First-principles data

Compound  Symmetry  Method  Result
Mg6SSe5  R3  DFT (r2SCAN)  elastic tensor component C13 35.72 GPa; elastic tensor component C33 78.16 GPa; elastic tensor component C44 16.54 GPa; Poisson's ratio νH in the Hill approximation 0.343; vL (polycrystal) 4.924 km/s; aggregate shear-wave velocity VS 2.406 km/s
HfSSe  P3m1  r²SCAN+rVV10  elastic tensor component C13 8.68 GPa; elastic tensor component C33 36.60 GPa; elastic tensor component C44 10.54 GPa; Poisson's ratio νH in the Hill approximation 0.217
Zn6SSe5  R3, no. 146  DFT (r2SCAN)  elastic tensor component C13 37.80 GPa; elastic tensor component C33 130.6 GPa; elastic tensor component C44 25.41 GPa; Poisson's ratio νH in the Hill approximation 0.303; vL (polycrystal) 4.584 km/s; aggregate shear-wave velocity VS 2.437 km/s
ordered Cd0.2Zn0.8S  I-4m2, no. 119  DFT-PBE  elastic tensor component C13 52.02 GPa; elastic tensor component C33 82.66 GPa; elastic tensor component C44 31.88 GPa; Poisson's ratio νH in the Hill approximation 0.331; vL (polycrystal) 4.799 km/s; aggregate shear-wave velocity VS 2.410 km/s
Al3Sb2As  P3m1, no. 156  DFT (LDA)  elastic tensor component C13 31.45 GPa; elastic tensor component C33 121.9 GPa; elastic tensor component C44 30.86 GPa
ScH2F  P4/mmm, no. 123  AM05  elastic tensor component C13 8.24 GPa; elastic tensor component C33 272.7 GPa; elastic tensor component C44 13.63 GPa; Poisson's ratio νH in the Hill approximation 0.335; vL (polycrystal) 6.796 km/s; aggregate shear-wave velocity VS 3.383 km/s
CrMoN2  P-3m1, no. 164  DFT-PBEsol  elastic tensor component C13 232.3 GPa; elastic tensor component C33 840.7 GPa; elastic tensor component C44 288.6 GPa
Y2Sc5GaN8  P4/mmm, no. 123  DFT (r2SCAN)  elastic tensor component C13 119.3 GPa; elastic tensor component C33 388.3 GPa; elastic tensor component C44 149.0 GPa; Poisson's ratio νH in the Hill approximation 0.213; vL (polycrystal) 8.735 km/s; aggregate shear-wave velocity VS 5.276 km/s
Cd5ZnS3Se3  P3m1, no. 156  DFT (r2SCAN)  elastic tensor component C13 40.48 GPa; elastic tensor component C33 96.45 GPa; elastic tensor component C44 14.72 GPa; Poisson's ratio νH in the Hill approximation 0.362; vL (polycrystal) 3.981 km/s; aggregate shear-wave velocity VS 1.853 km/s
ordered Na0.5Li2.5As  P3m1, no. 156  DFT (LDA)  elastic tensor component C13 10.67 GPa; elastic tensor component C33 73.95 GPa; elastic tensor component C44 21.55 GPa; Poisson's ratio νH in the Hill approximation 0.192; vL (polycrystal) 5.380 km/s; aggregate shear-wave velocity VS 3.324 km/s
ordered AlSe0.75S0.25  P3m1, no. 156  DFT (LDA)  elastic tensor component C13 11.74 GPa; elastic tensor component C33 38.23 GPa; elastic tensor component C44 8.68 GPa
gallium bismide  P4/mmm, no. 123  DFT-PBE  elastic tensor component C13 40.47 GPa; elastic tensor component C33 39.55 GPa; elastic tensor component C44 10.03 GPa; Poisson's ratio νH in the Hill approximation 0.408; vL (polycrystal) 2.469 km/s; aggregate shear-wave velocity VS 0.975 km/s
Pb4SnTe5  I4/mmm  DFT-PBE  elastic tensor component C13 4.57 GPa; elastic tensor component C33 107.1 GPa; elastic tensor component C44 15.20 GPa; Poisson's ratio νH in the Hill approximation 0.231; vL (polycrystal) 3.110 km/s; aggregate shear-wave velocity VS 1.840 km/s
MgCd2ZnTe4  P3m1, no. 156  DFT-PBEsol  elastic tensor component C13 27.43 GPa; elastic tensor component C33 73.90 GPa; elastic tensor component C44 11.66 GPa; Poisson's ratio νH in the Hill approximation 0.345; vL (polycrystal) 3.370 km/s; aggregate shear-wave velocity VS 1.638 km/s
GaAl2B3N6  P3m1  DFT-PBEsol  elastic tensor component C13 110.4 GPa; elastic tensor component C33 664.2 GPa; elastic tensor component C44 114.0 GPa; Poisson's ratio νH in the Hill approximation 0.266; empirically estimated Vickers hardness 21.09 GPa; vL (polycrystal) 10.46 km/s
Ge3SSeTe  P3m1, no. 156  DFT-PBEsol  elastic tensor component C13 29.52 GPa; elastic tensor component C33 56.79 GPa; elastic tensor component C44 33.96 GPa; Poisson's ratio νH in the Hill approximation 0.250; vL (polycrystal) 3.930 km/s; aggregate shear-wave velocity VS 2.270 km/s